Computed values

amorphous In-Zn oxide (In:Zn = 5:1), O atom (bonded to 3 In; to 3 In and 1 Zn without the defect; 2.49 Å from the defect) at interstitial H (charge -1; as H on metal; nearest metals Zn at 1.6 Å, In at 1.9 Å, In at 2.9 Å, Zn at 3.1 Å and In at 3.5 Å) / HSE06 on r²SCAN geometries (remark: such values missed their lab check; a learned potential made the glass; usually not the lowest form at this charge) / quadrupole coupling C_Q of ¹⁷O 5.99 MHz
O vacancy near the interface of SiO2 on Si(001) under 1.5% biaxial tension, 2.7 Å into the amorphous SiO2 from interface 1, at a site bonded to 2 Si / HSE06 (remark: one site in one model; one charge is only metastable; not converged with the cell's size; this method missed its lab check) / transition level above valence band of Si (+2/+1) -0.10 eV / transition level below conduction band of Si (+2/+1) 0.97 eV / transition level above valence band of amorphous SiO2 (+2/+1) 3.59 eV / transition level below conduction band of amorphous SiO2 (+2/+1) 3.88 eV / transition level above valence band of Si (+2/0) -1.59 eV / transition level below conduction band of Si (+2/0) 2.47 eV
YCu2Sn2 [P4/nmm], r2SCAN structure / r²SCAN + Boltzmann transport with a constant relaxation time (remark: this method missed its lab check on Hall coefficients for a constant mean free path) / ordinary weak-field Hall coefficient at 295 K (negative if electron-like) (field along a) 1.30 ×10⁻¹⁰ m³/C / ordinary weak-field Hall coefficient at 295 K (negative if electron-like) (field along c) 1.45 ×10⁻¹⁰ m³/C / ordinary weak-field Hall coefficient at 295 K (negative if electron-like) (averaged over directions) 1.35 ×10⁻¹⁰ m³/C
the reaction BC* → B* + C* on Si-terminated CoSi2(111) / harmonic transition-state theory on rev-vdW-DF2 (remark: this method missed its lab check on barriers; the surface itself rearranges) / log10 of the backward rate constant in s⁻¹ (300 °C, per site at unit coverages) 7.9
gas-phase dissociative electron attachment e⁻ + ZrCl(NMe2) → ZrCl + NMe2⁻ / CCSD(T)//ωB97X-D3(BJ) (remark: not checked against measurements; a ground state's spin is unsure) / thermochemical threshold energy at 0 K 3.71 eV
w-AlN with 16.7% La on the cation sublattice, ordered as complete columns parallel to c, stress-free, Al40La8N48 cell / r²SCAN (remark: the same calculation in r2SCAN+rVV10 missed its lab check) / electromechanical coupling kt² 1.9 %
a Ge vacancy near the interface of SiO2 on Si0.75Ge0.25(001) strained to Si, 0.5 Å into the Si0.75Ge0.25 from interface 1, at a site bonded to 1 Ge + 3 Si / TASK (remark: one site in one model; one charge is only metastable; includes a wider rearrangement of the stack; a lower state of another sort isn't counted; the same calculation in HSE06 missed its lab check) / transition level above valence band of Si0.75Ge0.25 (0/-2) 1.52 eV / transition level above valence band of Si0.75Ge0.25 (-1/-2) 1.45 eV
monoclinic hafnium oxide [P2_1/c], Ta_Hf center, net spin 0 μB at charge +1 and 1 μB at charge 0 / r²SCAN (remark: from an extrapolated curve; such barriers missed their lab check, and real ones can be far lower) / classical capture barrier from the configuration-coordinate curves (electron capture at charge +1) 0.00 eV / Marcus capture barrier (electron capture at charge +1) 0.00 eV